DFT results

[rev-vdW-DF2//r²SCAN+rVV10] NH2/H-terminated Si(100)-(2×1) (one of each per dimer, all NH2 on the same side of the dimer row), reaction N-H* + Ti(NMe2)4 → N-Ti(NMe2)3* + HNMe2 (first ligand exchange), 1.18 nm² cell (remark: r2SCAN+rVV10 missed its lab check on barriers): ΔE‡ relative to the adsorbed reactants = 0.60 eV, energy of the transition state with respect to the infinitely separated reactants = -0.06 eV, reverse barrier from the adsorbed products = 0.48 eV, effective activation barrier E_eff (maximum height of any state above any preceding state, desorption included) = 0.60 eV
[rev-vdW-DF2//r²SCAN+rVV10] hydroxylated HfO2(-111) (monoclinic) with 2.3 terminal OH, 2.3 bridging OH and 2.3 H2O per square nanometre, reaction O-H* + SiH(NMe2)3 → O-SiH(NMe2)2* + HNMe2 (first ligand exchange), 1.31 nm² cell (remark: r2SCAN+rVV10 missed its lab check on barriers): activation energy with respect to the adsorbed reactant = 0.58 eV, TS energy vs. separated reactants = -0.12 eV, reverse barrier from the adsorbed products = 1.22 eV, ΔE‡_overall, largest rise from any state to a subsequent one, desorption step included = 0.58 eV